First-principles data

27R-silicon carbide was studied in DFT (PBE), where its effective mass of electrons equals 0.39 m_0. Experiment gives SiC (phase not stated) an electron mass of 0.6 m_e. Sc2In2AlN5 (R3m) (-0.8% biaxial strain in the (0001) plane) was studied in DFT (PBEsol), where its effective mass of electrons equals 0.40 m_0. Within PBE+D3(BJ), Ga$_{2}$SeS (P-6m2) (+1% uniaxial strain along [1-100]) is found to have an effective mass of electrons of 0.16 m_0. Within DFT (PBEsol), BaSr$_{2}$Zr$_{3}$O$_{9}$ (P4/mmm) is found to have an effective mass of electrons of 0.49 m_0. Within DFT (PBE), Sr$_{2}$ZrPbO$_{6}$ (P4/mmm) is found to have an effective mass of electrons of 0.31 m_0. Within DFT (PBE), a sheet of Ga3TeSeS (in-plane strain: +1.5%, biaxial) is found to have an effective mass of electrons of 0.18 m_0. Mg$_{2}$CdHgTe$_{4}$ (Cm) (+1.5% biaxial strain in the (001) plane) was studied in RPBE, where its effective mass of electrons equals 0.11 m_0. CaMgZnN$_{2}$ (P2/c) was studied in DFT (PBE), where its effective mass of electrons equals 0.18 m_0. W$_{2}$Se$_{3}$Te (P3m1) was studied in rev-vdW-DF2, where its effective mass of electrons equals 0.48 m_0. HgZn4S5 (R3m) was studied in DFT (PBE), where its effective mass of electrons equals 0.14 m_0. Within PBE+D3(BJ), Cd$_{2}$SSe (P3m1) is found to have an effective mass of electrons of 0.10 m_0. Within AM05, GeSn$_{2}$N$_{4}$ (P2$_{1}$/m) is found to have an effective mass of electrons of 0.11 m_0. Within MS2, a 2D form of Mo$_{4}$Se$_{7}$S is found to have an effective mass of electrons of 0.57 m_0. Al$_{2}$NP (P-6m2) was studied in PBE+D3(BJ), where its effective mass of electrons equals 0.13 m_0. Within rVV10, Sr$_{2}$ScNbO$_{6}$ (I4/m) (remark: doubtful) is found to have an effective mass of electrons of 0.78 m_0. Within vdW-DF-C09, In3AlP2As2 (Cm) is found to have an effective mass of electrons of 0.06 m_0. Within GLLB-SC, Li$_{2}$TaAsO$_{6}$ (R3) is found to have an effective mass of electrons of 0.70 m_0. Within vdW-DF2, In2GaAlP4 (R3m) (+1.2% uniaxial strain along [11-20]) is found to have an effective mass of electrons of 0.10 m_0. Within DFT (PBE), GeSi$_{7}$C$_{8}$ (R3m) is found to have an effective mass of electrons of 0.47 m_0. Within DFT (PBEsol), Al$_{4}$PAs$_{3}$ (Pc) (remark: doubtful) is found to have an effective mass of electrons of 0.31 m_0. Within DFT-LDA, Sr$_{2}$ZrTiO$_{6}$ (P4/mmm) (at 10 GPa) is found to have an effective mass of electrons of 0.51 m_0. Within DFT (PBEsol), TaNbO5 (P21/m) (-1.5% biaxial strain in the (001) plane) is found to have an effective mass of electrons of 0.51 m_0. InGa$_{2}$Al$_{3}$P$_{6}$ (P31m) was studied in r2SCAN+D3(BJ), where its effective mass of electrons equals 0.31 m_0. Cs$_{2}$CdSnBr$_{5}$Cl (Amm2) was studied in PBE+D3, where its effective mass of electrons equals 0.28 m_0. Within mBJ, CuCrO2 (C2/m) (+1% biaxial strain in the (001) plane) (remark: doubtful: the k-points may have missed a band edge, or a crossing of bands) is found to have an effective mass of electrons of 2.34 m_0. Ga2Al3P3As2 (R3m) (+1.5% biaxial strain in the (0001) plane, other dimensions held) was studied in DFT (PBE), where its effective mass of electrons equals 0.11 m_0. CaCl2-type CaBr2 (Pnnm) (-1% uniaxial strain along [010]) was studied in DFT (PBEsol), where its effective mass of electrons equals 0.78 m_0. Within PBEsol+U, LuZn$_{3}$PAs$_{2}$ (P-6m2) is found to have an effective mass of electrons of 0.10 m_0. aluminum nitride (F-43m) was studied in PW91, where its effective mass of electrons equals 0.38 m_0. MgPbSSe (R3m) was studied in r2SCAN+SOC, where its effective mass of electrons equals 0.33 m_0. Within DFT (PBEsol), HZO (P-4m2) is found to have an effective mass of electrons of 0.82 m_0. Within PBE+D3(BJ), InGa$_{7}$Se$_{7}$S (P3m1) is found to have an effective mass of electrons of 0.12 m_0.